* GeIn$_2$Te$_4$ (space group R$\bar{3}$m, rhombohedral), sheet, 2-layer-thick film: LDA (VWN) (remark: doubtful: the result may owe much to the strain of another method's geometry) density of states within about 0.2 eV of the Fermi level 0.251 states/eV per atom
* TlVC2 (space group #160), neutral interstitial Tl, 28-atom cell, μi = μi(pure element): SCAN (remark: doubtful: it includes the strain energy of another functional's geometry) defect formation energy 1.52 eV
* ordered Pb$_5$Zn$_{0.5}$Cd$_{0.5}$Te$_6$ (space group C2/m, monoclinic): MACE-MPA-0 (machine-learned potential) highest zone-centre vibration of the computed cell 110.2 cm⁻¹
* TiSiO4 (space group Pmn21): MACE-MPA-0 (machine-learned potential) energy of formation -2.93 eV per atom
* ThAu (space group Cmcm, orthorhombic), $\mathrm{H_{i}}$[0] defect, biaxially strained by +1.5% in the (001) plane, supercell of 24 atoms, gold-rich: optB88-vdW (remark: doubtful: it includes the strain energy of another functional's geometry) defect formation energy -0.81 eV
* NiAs-type IrSn (10$\bar{1}$0), d$_{slab}$ = 10.4 Å: PBE work function 4.38 eV
* Hf3TiS8 (space group P2/m): r2SCAN+D3(BJ) lattice constant a 6.183 Å, lattice constant b 3.574 Å, lattice constant c 11.63 Å
* ordered Al$_{0.625}$Ga$_{0.375}$P$_{0.875}$Sb$_{0.125}$ (space group Cm, monoclinic): PBE (remark: doubtful) mean electron mass 0.38 electron masses
* rocksalt lithium bromide (space group Fm$\bar{3}$m, cubic): LDA mean electron mass 0.34 electron masses
* rock-salt AgCl (space group Fm-3m), (001) surface, 10.9 Å film: WC electron affinity 4.51 eV [lab value: AgCl (Fm-3m): electron affinity 3 eV]
* ordered Sn$_{0.5}$Si$_{0.5}$SSe (space group P1, triclinic): revPBE (remark: doubtful: it includes the strain energy of another functional's geometry) energy of mixing from SiSSe and SnSSe in the P1 structure -20.95 meV/atom
* silicon carbide (SiC) (space group Imm2, orthorhombic), $\mathrm{N_{C}}$ defect, doped at 1 in 16, biaxially strained by +2.25% in the (110) plane: r2SCAN computed widest gap near the Fermi level 1.277 eV, computed gap between filled and empty levels 0.000 eV [lab value: undoped SiC (hexagonal, P63mc): band gap 3.0 eV (300 K)]
* TiNbAl$_6$ (space group C2/m, monoclinic): PET-OMAD-S (machine-learned potential) energy of formation -0.41 eV per atom
* PbGe$_3$TeSe$_3$ (space group Cm, monoclinic): PBE mean distance from Ge to its 3 nearest neighbours 2.718 Å, mean distance from Pb to its 3 nearest neighbours 2.981 Å
* TaNbO$_5$ (010) (space group P2$_1$/m, monoclinic), d$_{slab}$ = 9.6 Å: HSE06@PBE computed smallest direct gap 4.159 eV
* Hg$_2$ZnTe$_3$, (010) film, ≈13-Å-thick layer, film plane {110} in the underlying cubic frame: LDA electron affinity 4.46 eV
* PbSiGe$_2$ (11$\bar{2}$0) (space group P3m1, trigonal), d$_{slab}$ = 6.3 Å: MACE-MPA-0 (machine-learned potential) surface energy 0.60 J/m²
* W3MoS5Se3 (space group P3m1), As substituting for Se (site 1 of 3), 1 in 9: PBE+D3(BJ) lattice constant a 3.204 Å, lattice constant c 24.45 Å, mean distance from the doped site to its 3 nearest neighbours 2.544 Å, change in volume per atom -0.739 %
* 2H beta-gallium selenide, $\mathrm{C_{Ga}}$ defect, site fraction 1/16: r2SCAN+D3(BJ) (remark: doubtful) substitution energy 5.13 eV
* ordered Sn$_{0.5}$Ge$_{0.5}$O$_2$ (space group P2/c, monoclinic), $\mathrm{V_{Sn}}$[0] defect, relative to the pure elements, supercell of 24 atoms: r2SCAN+D3(BJ)-ATM (remark: doubtful: it includes the strain energy of another functional's geometry) defect formation energy 11.89 eV
* CoNi2Si6 (space group P-3m1), (10-10) surface, 13.0 Å film: LDA work function 4.92 eV
* dhcp palladium (0001), d$_{slab}$ = 4.5 Å: optB88-vdW surface energy 1.57 J/m² [lab value: Pd (fcc, Fm-3m): mean surface energy 2.1 J/m²]
* θ-alumina, $\mathrm{Zr_{Al}}$ defect (4-fold site), site fraction 1/12: PBEsol (remark: doubtful: it includes the strain energy of another functional's geometry) substitution energy 2.29 eV
* Pd$_2$Ni$_3$ (100) (space group C2/m, monoclinic), d$_{slab}$ = 3.7 Å: PBE density of states within about 0.2 eV of the Fermi level 1.729 states/eV per atom, spin polarisation near the Fermi level -77.87 %, largest spin moment on one atom 0.875 μB
* Fe$_2$Co$_2$PtNi (space group Amm2, orthorhombic): r2SCAN density of states within about 0.2 eV of the Fermi level 0.711 states/eV per atom, spin polarisation near the Fermi level -59.18 %, largest spin moment on one atom 3.001 μB
* ordered Sn$_{0.0625}$Si$_{0.4375}$Ge$_{0.5}$ (space group F$\bar{4}$3m, cubic): RPBE mean electron mass 0.29 electron masses
* Ta$_2$WSi$_6$ (space group C222, orthorhombic): LAK density of states within about 0.4 eV of the Fermi level 0.248 states/eV per atom
* ordered W$_{0.5}$Mo$_{0.5}$Se$_{0.5}$Te$_{1.5}$ (space group P3m1, trigonal), $\mathrm{Bi_{W}}$ defect, site fraction 1/4: LAK (remark: doubtful: it includes the strain energy of another functional's geometry) substitution energy 3.70 eV
* ordered Mg$_{0.5}$Zn$_{0.5}$O (100) (space group Pmn2$_1$, orthorhombic), d$_{slab}$ = 5.0 Å: PBE0@PBE ionization potential 7.53 eV
* Zr$_6$CN$_5$ (100) (space group C2/m, monoclinic), d$_{slab}$ = 4.8 Å: PW91 work function 2.37 eV
* ordered LiTa$_{0.5}$Nb$_{0.5}$O$_3$ (space group R3, rhombohedral), $\mathrm{Zn_{Li}}$ defect (site 1 of 2), site fraction 1/8: PW91 (remark: doubtful: it includes the strain energy of another functional's geometry) substitution energy 2.88 eV
* ZrTiN2 (space group C2/m), Hf substituting for Zr (site 2 of 2), 16.7% Hf: PBEsol lattice constant a 5.372 Å, lattice constant b 9.336 Å, lattice constant c 5.369 Å, mean distance from the doped site to its 6 nearest neighbours 2.191 Å, change in volume per atom -0.361 %